Calculated properties

Calculations on a Si dangling bond (backed by two O and one Si) with added O near the interface of SiO2 on Si(110) (1.4 Å deep in a-SiO<sub>2</sub>, measured from interface 1) with r²SCAN (remark: one site in one model; shallow levels aren't counted; a lower structure may be missing; the passivant also bonds to other atoms) yield a Fermi-level-independent charge state within the band gap of Si of -1 e.